Q: What does r2SCAN+rVV10 give for SrIn<sub>2</sub>P<sub>2</sub>(10-11) (space group P6<sub>3</sub>/mmc, No. 194) (remark: may be polar)?
A: The surface energy per unit area is 0.9 J/m^2.

Q: What does r2SCAN meta-GGA give for Nb<sub>5</sub>Se<sub>4</sub> (space group I4/m, No. 87)?
A: The density ρ is 7.60 g/cm3, the energy relative to competing phases is 12 meV/atom, the E<sub>coh</sub> is 5.50 eV/atom and the DOS at E<sub>F</sub> is 0.53 per eV per atom.

Task: estimate the r2SCAN+rVV10 result for a Li(111) (Im-3m)/LaGa<sub>2</sub>(0001) (P6/mmm) stack.
Answer: work of separation W<sub>sep</sub> 2.16 J/m^2, shortest nearest-neighbor distance across the interface 2.63 Å and contact potential V<sub>c</sub> -1.42 eV

Task: estimate the HSE06 with spin-orbit coupling where it matters, at 300 K result for magnesium germanium arsenide (space group I-42d, No. 122).
Answer: valence-band DOS effective mass m<sub>d</sub>* from HSE06 0.31 mₑ

Task: estimate the HSE06 with spin–orbit coupling result for the InAlN (12.5% In)–AlGaN (75% Al) heterointerface on Al<sub>0.3125</sub>Ga<sub>0.6875</sub>N(0001).
Answer: conduction band offset of Al<sub>0.75</sub>Ga<sub>0.25</sub>N with respect to In<sub>0.125</sub>Al<sub>0.875</sub>N 0.293 eV, calculated band gap E<sub>g</sub> of In<sub>0.125</sub>Al<sub>0.875</sub>N 4.40 eV and calculated band gap E<sub>g</sub> of Al<sub>0.75</sub>Ga<sub>0.25</sub>N 4.70 eV

Task: estimate the r2SCAN meta-GGA result for B2 MnNi (space group Pm-3m).
Answer: heat of formation -0.3 eV/atom

Q: What does r2SCAN+rVV10 give for tetragonal K2PtCl4 (111) with a tetragonal CdSiAs2 (110) overlayer?
A: The work of separation W<sub>sep</sub> is 0.213 J/m^2, the shortest nearest-neighbor distance across the interface is 2.47 Å and the interface dipole is 0.410 eV.

Q: What does a dielectric-dependent hybrid with spin–orbit coupling give for the β-(In0.125Ga0.875)2O3–β-Al0.5In0.25Ga1.25O3 heterointerface on β-(In0.125Ga0.875)2O3(−201)?
A: The conduction band offset of β-Al0.5In0.25Ga1.25O3 with respect to β-(In0.125Ga0.875)2O3 is 0.317 eV, the calculated band gap E<sub>g</sub> of β-(In0.125Ga0.875)2O3 is 4.76 eV and the calculated band gap E<sub>g</sub> of β-Al<sub>0.5</sub>In<sub>0.25</sub>Ga<sub>1.25</sub>O<sub>3</sub> is 5.01 eV.

Task: estimate the r2SCAN+rVV10 with HSE06 band edges result for CsH(110) (Fm-3m) on LaYO<sub>3</sub>(001) (Pnma).
Answer: valence band offset of CsH with respect to LaYO<sub>3</sub> 0.496 eV and conduction band offset of CsH with respect to LaYO<sub>3</sub> -2.64 eV

Task: estimate the r2SCAN+rVV10 result for a Sr<sub>3</sub>Sn<sub>2</sub>O<sub>7</sub>(100) (Cmcm)/InP(100) (F-43m) stack.
Answer: work of separation W<sub>sep</sub> 0.987 J/m^2, shortest nearest-neighbor distance across the interface 2.16 Å and interface dipole -1.91 eV

Q: What does r2SCAN+rVV10 give for 1L MoS<sub>2</sub> contacted by Pb(111)?
A: The unrelaxed work of adhesion is 0.448 J/m^2, the interfacial separation d<sub>int</sub> is 3.23 Å, the work function Φ of the contact is 3.85 eV and the vacuum level shift on adding the 2D layer is 0.690 eV.

Task: estimate the r2SCAN+rVV10 result for Pnma Sb2S3(101) on Fd-3m Si(110), fit 3.
Answer: work of separation W<sub>sep</sub> 1.39 J/m^2, shortest nearest-neighbor distance across the interface 2.15 Å and interface dipole 0.526 eV

Task: estimate the r2SCAN+rVV10 result for a Na(100) (Im-3m)/BiInO<sub>3</sub>(110) (Pna2<sub>1</sub>) stack, lattice match 2.
Answer: shortest nearest-neighbor distance across the interface 2.20 Å and interface dipole -1.30 eV

Q: What does r2SCAN+rVV10 give for Fm-3m Pd(110) on Ibam Ba2ZnAs2(110), fit 2 (remark: this method failed a lab check: work of separation)?
A: The work of separation W<sub>sep</sub> is 2.19 J/m^2.

Task: estimate the r2SCAN with HSE06 band edges result for CoSi on ZnSe(001) (remark: this method failed a lab check: a barrier's change between two contacts on one III–V crystal; this method failed a lab check: a barrier's change between two nitrides or other such compounds on Si or Ge).
Answer: Schottky barrier Φ<sub>n</sub> 1.37 eV and Schottky barrier Φ<sub>p</sub> 0.924 eV

Q: What does a dielectric-dependent hybrid with spin–orbit coupling give for the Ba<sub>0.5</sub>Pb<sub>0.5</sub>ZrO<sub>3</sub>–BaSnO<sub>3</sub> heterointerface on LaInO<sub>3</sub>(001) (remark: this method failed a lab check: barrier for electrons)?
A: The conduction band offset of BaSnO<sub>3</sub> with respect to Ba<sub>0.5</sub>Pb<sub>0.5</sub>ZrO<sub>3</sub> is -2.20 eV.

Task: estimate the r2SCAN+rVV10 result for a Ti<sub>2</sub>N(110) (P4<sub>2</sub>/mnm)/Cu(111) (Fm-3m) stack, lattice match 2.
Answer: work of separation W<sub>sep</sub> 3.40 J/m^2, shortest nearest-neighbor distance across the interface 2.43 Å and contact potential V<sub>c</sub> -1.24 eV

Q: What does r2SCAN+rVV10 give for a bilayer with BN on top of CdPSe<sub>3</sub>?
A: The E<sub>bind</sub> is 14.5 meV/Å^2, the interface spacing is 3.52 Å and the interface dipole is -0.133 eV.

Task: estimate the r2SCAN+rVV10 result for P63/mmc Be(0001) on P-4m2 CdZnTe2(100) [zincblende (110)].
Answer: shortest nearest-neighbor distance across the interface 2.19 Å and interface dipole 1.26 eV

Q: What does r2SCAN+rVV10 with HSE06 band edges give for the Cd(0001)/PbF<sub>2</sub>(111) interface?
A: The Schottky barrier Φ<sub>n</sub> is 1.85 eV.

Task: estimate the r2SCAN+rVV10 result for a CaS(100) (Fm-3m)/CaUO<sub>4</sub>(01-12) (R-3m) stack.
Answer: work of separation W<sub>sep</sub> 0.603 J/m^2, shortest nearest-neighbor distance across the interface 2.36 Å and interface dipole -0.115 eV

Task: estimate the r2SCAN+rVV10 result for the CoAl(110)/baddeleyite-type HfO<sub>2</sub>(001) interface.
Answer: equilibrium interface separation d<sub>eq</sub> 1.33 Å

Q: What does r2SCAN+rVV10 with HSE06 band edges give for Rb<sub>2</sub>Se<sub>3</sub>(010) (Cmc2<sub>1</sub>) on Bi<sub>2</sub>TeO<sub>6</sub>(010) (Cmce)?
A: The valence band offset of Rb<sub>2</sub>Se<sub>3</sub> with respect to Bi<sub>2</sub>TeO<sub>6</sub> is 1.34 eV and the conduction band offset of Rb<sub>2</sub>Se<sub>3</sub> with respect to Bi<sub>2</sub>TeO<sub>6</sub> is -0.0853 eV.

Q: What does r2SCAN meta-GGA give for Zr<sub>2</sub>Al (space group I4/mcm, No. 140)?
A: The first-step mass gain due to Al uptake is 6.4 %.